Relaxed structures from a DFT study of Na on Cd's site next to a vacancy of Cd in CdTe (F-43m)

They can include metastable forms and reference structures, such as a clean host or a free molecule. Learned potentials proposed many of the starting structures, and made any amorphous part.

A periodic cell (Cd126NaTe128, charge -1), relaxed in r2SCAN:
255
Lattice="-13.1149 13.1149 13.1149 13.1149 -13.1149 13.1149 13.1149 13.1149 -13.1149" pbc="T T T"
Te 14.751 8.191 -8.188
Te 11.504 11.483 -8.229
Cd 6.557 6.582 -6.555
Cd 9.848 9.861 -6.591
Cd 9.847 16.349 -6.604
Cd 13.107 6.56 -6.549
Te 8.183 17.963 -4.971
Te 8.19 4.942 -4.915
Te 14.767 4.924 -4.926
Te 11.481 8.234 -4.938
Te 8.195 11.473 -4.933
Cd 13.128 3.288 -3.28
Cd 19.672 3.297 -3.286
Cd 3.279 6.58 -3.278
Cd 9.824 6.61 -3.306
Cd 16.409 6.57 -3.293
Cd 6.552 9.839 -3.279
Cd 13.138 9.85 -3.291
Cd 9.842 13.103 -3.293
Cd 6.545 16.346 -3.302
Cd 3.281 19.667 -3.275
Cd 6.686 3.31 -3.124
Te 11.54 5.028 -1.701
Te 4.894 11.486 -1.663
Te 4.895 17.972 -1.662
Te 14.724 1.632 -1.622
Te 21.312 1.655 -1.637
Te 18.026 4.92 -1.639
Te 4.923 4.962 -1.634
Te 8.189 8.21 -1.628
Te 14.786 8.225 -1.648
Te 11.487 11.475 -1.644
Te 8.198 14.734 -1.646
Te 1.729 21.37 -1.603
Te 8.168 1.619 -1.498
Te 1.651 1.717 -1.535
Cd 9.985 3.313 -0.124
Cd 19.66 0.026 0.012
Cd 16.366 3.284 -0.002
Cd 6.603 6.526 0.046
Cd 0.001 6.582 0.001
Cd 13.156 6.6 0.018
Cd 3.278 9.839 -0.005
Cd 9.851 9.834 0.002
Cd 6.548 13.098 -0.009
Cd 3.255 16.346 -0.011
Cd 9.852 16.353 0.001
Cd 6.562 19.548 0.005
Cd 0.042 19.702 -0.012
Cd 0.031 26.177 0.027
Cd 13.023 0.062 0.067
Cd 3.432 3.31 0.129
Te 14.705 -1.631 1.643
Te -1.608 1.641 1.627
Te 5.059 1.619 1.611
Te 18.017 1.658 1.649
Te 8.202 4.845 1.645
Te 1.642 4.942 1.633
Te 4.929 8.211 1.632
Te 18.032 8.188 1.647
Te 1.623 11.473 1.638
Te 8.197 11.473 1.64
Te 4.911 14.734 1.642
Te 1.586 17.963 1.626
Te -1.616 21.32 1.635
Na 8.232 1.025 1.675
Te 11.342 1.598 1.671
Te 14.738 4.915 1.655
Te 11.476 8.2 1.658
Te 8.222 17.968 1.665
Te 4.846 21.044 1.694
Cd 22.967 -0.002 3.249
Cd 3.373 0.104 3.232
Cd 13.018 3.225 3.205
Cd 0.052 22.967 3.248
Cd 19.658 -3.269 3.272
Cd 16.339 0.016 3.267
Cd 0.027 3.288 3.28
Cd 19.656 3.296 3.291
Cd 9.812 6.507 3.255
Cd 16.383 6.544 3.285
Cd -3.286 6.566 3.29
Cd 3.251 6.61 3.267
Cd 6.559 9.834 3.294
Cd 13.13 9.825 3.29
Cd -0.034 9.861 3.291
Cd 3.263 13.103 3.285
Cd 9.84 13.103 3.283
Cd -0.047 16.349 3.29
Cd 6.558 16.352 3.296
Cd -3.268 19.681 3.272
Cd 13.007 -3.154 3.383
Cd 6.432 3.313 3.429
Cd 3.173 19.512 3.372
Te 11.247 -1.447 4.691
Te 8.228 1.598 4.785
Te 8.202 -4.854 4.873
Te 14.711 -4.893 4.891
Te 21.315 -4.905 4.903
Te 4.94 -1.636 4.873
Te 18.005 -1.635 4.894
Te 1.659 1.647 4.912
Te 14.698 1.645 4.9
Te 21.304 1.614 4.886
Te -1.635 4.918 4.911
Te 11.472 4.915 4.915
Te 18.029 4.936 4.95
Te -4.923 8.205 4.942
Te 1.619 8.234 4.924
Te 8.215 8.2 4.919
Te 14.773 8.203 4.949
Te -1.672 11.483 4.947
Te 4.913 11.475 4.93
Te 11.488 11.47 4.931
Te 1.628 14.743 4.93
Te 8.212 14.732 4.943
Te -4.931 14.756 4.95
Te -1.647 18.032 4.923
Te 4.856 5.028 4.983
Te 4.936 17.981 4.961
Cd 9.94 -3.154 6.45
Cd 12.971 -0.083 6.414
Cd 6.583 -6.513 6.511
Cd 3.316 -3.262 6.521
Cd 16.355 -3.268 6.539
Cd 0.023 0.003 6.54
Cd 19.657 -0.018 6.536
Cd 6.624 0.062 6.466
Cd 9.762 3.225 6.461
Cd 16.353 3.257 6.528
Cd 13.107 6.536 6.55
Cd 0.008 6.56 6.55
Cd 13.114 -6.541 6.557
Cd 3.277 3.288 6.571
Cd -6.57 6.587 6.6
Cd 6.575 6.6 6.599
Cd 3.266 9.85 6.581
Cd 9.847 9.825 6.573
Cd -3.31 9.852 6.61
Cd -6.531 13.062 6.589
Cd -0.018 13.118 6.581
Cd 6.558 13.101 6.576
Cd -3.278 16.403 6.585
Cd 3.28 16.357 6.588
Te 8.2 -1.631 8.149
Te 14.69 -1.618 8.133
Te 11.457 1.645 8.141
Te 14.758 -8.192 8.201
Te 4.933 -4.91 8.178
Te 11.447 -4.893 8.154
Te 18.017 -4.894 8.181
Te 1.663 -1.638 8.176
Te -1.628 1.628 8.186
Te 4.935 1.633 8.167
Te 18.008 1.618 8.167
Te 1.63 4.925 8.21
Te 8.212 4.915 8.181
Te 14.758 4.92 8.202
Te -1.631 8.191 8.194
Te 4.909 8.225 8.23
Te 11.506 8.203 8.216
Te 1.618 11.476 8.221
Te 8.207 11.469 8.215
Te 4.921 14.729 8.227
Te -8.093 14.831 8.209
Te -1.646 14.762 8.217
Te -8.162 8.255 8.287
Te -4.922 11.474 8.29
Cd -3.186 6.397 9.731
Cd 9.825 -6.527 9.806
Cd 6.584 -3.255 9.798
Cd 13.096 -3.268 9.798
Cd 3.311 -0.001 9.812
Cd 9.824 0.016 9.782
Cd 16.345 -0.02 9.789
Cd 0.03 3.243 9.838
Cd 6.555 3.284 9.809
Cd 13.085 3.257 9.796
Cd 9.842 6.544 9.826
Cd 9.835 13.132 9.838
Cd 13.114 -9.798 9.877
Cd 3.263 6.57 9.852
Cd 13.118 9.825 9.896
Cd -0.037 9.853 9.875
Cd 6.552 9.853 9.871
Cd 3.254 13.114 9.869
Cd -3.326 13.219 9.931
Cd -6.46 9.782 10.012
Te 11.451 -1.635 11.449
Te -4.865 7.929 11.404
Te 11.455 -8.161 11.477
Te 8.186 -4.912 11.468
Te 14.738 -4.894 11.46
Te 4.946 -1.63 11.466
Te 1.669 1.615 11.479
Te 14.724 1.618 11.452
Te 8.206 1.658 11.46
Te -1.597 4.866 11.494
Te 4.917 4.92 11.47
Te 11.506 4.936 11.473
Te 1.62 8.205 11.491
Te 8.204 8.188 11.475
Te -1.685 11.479 11.498
Te 4.908 11.485 11.504
Te 11.473 11.486 11.486
Te -7.541 11.403 12.132
Cd -3.35 9.708 12.971
Cd 9.846 -9.831 13.122
Cd 6.558 -6.559 13.111
Cd 3.313 -3.262 13.11
Cd 9.829 -3.269 13.101
Cd 0.018 -0.014 13.116
Cd 6.569 0.026 13.103
Cd 13.093 -0.018 13.1
Cd 3.271 3.297 13.116
Cd 9.848 3.296 13.099
Cd -0.048 6.602 13.142
Cd 6.552 6.556 13.116
Cd 9.833 9.826 13.119
Cd 3.24 9.86 13.142
Cd -9.661 9.782 13.213
Te -5.569 11.2 14.104
Te 11.443 1.614 14.747
Te 1.617 4.932 14.75
Te 4.91 8.203 14.744
Te 8.194 11.478 14.742
Te 8.197 -8.194 14.761
Te 11.46 -4.905 14.758
Te 1.657 -1.646 14.765
Te 8.184 -1.637 14.752
Te -1.615 1.618 14.77
Te 4.92 1.655 14.755
Te 8.203 4.921 14.755
Te -1.685 8.261 14.76
Te -11.383 11.474 14.751
Cd -6.701 9.708 16.323
Cd 6.561 -3.289 16.392
Cd 3.28 0.017 16.393
Cd 9.806 -0.002 16.411
Cd 0.004 3.286 16.409
Cd 6.563 3.283 16.404
Cd -3.295 6.579 16.379
Cd 3.248 6.588 16.383
Te 4.928 -1.629 18.031
Te -1.646 4.933 18.027
Te 4.919 4.954 18.013
Te 1.659 1.653 18.059
Cd 3.338 -3.29 19.676
Cd -0.001 0.002 19.672
Cd -3.265 3.286 19.677
Cd 3.319 3.317 19.672
Te 1.659 -1.654 21.331
Te -1.614 1.653 21.332
Te -4.923 4.932 21.29
Cd 2.959 0.432 22.632
